Computed values

DFT-PBE gives an arsenic-for-carbon substitution in In2CTe (R3m, rhombohedral) (1/7 substitution) (remark: doubtful) a lattice constant c of 22.18 Å.
DFT-HSE06 predicts that a sulfur-for-nitrogen substitution in dilithium cyanamide (I4/mmm, tetragonal) (1/18 substitution) has a theoretical widest gap near the Fermi level of 4.615 eV, a theoretical gap between filled and empty levels of 0.000 eV, a net spin moment of the cell of 0.995 μB and a largest spin moment on one atom of 0.285 μB.
DFT-PBEsol predicts that a (010)-oriented Mo2WTa2 surface (Fmmm, orthorhombic) (9.1 Å thick) has a work function of 4.78 eV.
DFT-PBE gives Hf2AgSb3 (P-4m2, tetragonal) (remark: doubtful: the average over energy may be far from the value at the Fermi level itself, and can even change the other way) a density of states within about 0.4 eV of the Fermi level of 0.461 states/eV per atom.
PBE+D3 gives Bi4O4TeSe (Cmmm, orthorhombic) a theoretical band gap of 0.00 eV.
DFT-PBE gives niobium diarsenide (I4/mmm, tetragonal) a density of states within about 0.4 eV of the Fermi level of 0.496 states/eV per atom.
r2SCAN+rVV10 predicts that Bi2SbGaTe6 (Cm, monoclinic) has a formation energy of -0.20 eV per atom.
DFT-r2SCAN gives the (010) surface of Pt2AgCu4Al3 (Cm) (4.2 Å film) a work function of 4.63 eV.
DFT-r2SCAN predicts that Al3PbSr2Ge3H3 (R3, rhombohedral) has a density of 4.838 g/cm³, a mean distance to the nearest neighbour of 2.110 Å, a lattice constant a of 7.315 Å, a lattice constant c of 15.20 Å, a mean distance from Sr to its 3 nearest neighbours of 2.481 Å and a mean distance from Pb to its 3 nearest neighbours of 2.628 Å.
DFT-r2SCAN predicts that a (110)-oriented lithium fluoride surface (Fm-3m, cubic) (4.3 Å thick) has a theoretical band gap of 6.53 eV. In experiments on bulk LiF (Fm-3m), the band gap is 14.0 eV (approximate value).
DFT-PBEsol gives a neutral selenium vacancy in Zn2SSe (R3m, rhombohedral) (28-atom cell, chemical potentials of the pure elements) a formation energy of 3.10 eV.
DFT-PBE predicts that SiGe (Fmmm) (remark: doubtful) has a density of states within about 0.4 eV of the Fermi level of 0.350 states/eV per atom.
MACE-MPA-0 (machine-learned potential) gives Sc3GaBAlN6 (Cm, monoclinic) (remark: doubtful: the cell and its end members may not have kept one structure) an energy of mixing from Sc3Ga2AlN6 and Sc3B2AlN6 in the Cm structure of 46.39 meV/atom.
DFT-r2SCAN gives Ge3Si3N8 (Imm2, orthorhombic) a lattice constant a of 5.626 Å, a lattice constant b of 5.650 Å and a lattice constant c of 7.978 Å.
DFT-PBE gives a (010)-oriented TiZrC2 surface (Pmmn, orthorhombic) (9.1 Å thick) a mean distance to the nearest neighbour of 2.199 Å, a distance between the film's outermost nuclei of 6.888 Å and a shortest distance between two atoms of 2.113 Å.
MACE-MPA-0+D3(BJ) (machine-learned potential) predicts that Zn2Cd2TeSe3 (R3m, rhombohedral) has a shear modulus (Hill average) of 14.36 GPa, a Young's modulus (Hill average) of 39.14 GPa, an elastic constant C11 of 69.99 GPa, an elastic constant C12 of 35.66 GPa, an elastic constant C13 of 32.51 GPa and an elastic constant C33 of 88.64 GPa.